DFT results

* tetragonal Ca₂RuRh₃Si₄ [P4̄m2], Ir substitutional on Rh (site 2 of 3), substitution level 1/12: DFT (PBEsol) substitution energy 0.12 eV
* SrMg2Rh [Cmcm], Li substituting for Mg, 1 in 16: DFT (r2SCAN) substitution energy 0.40 eV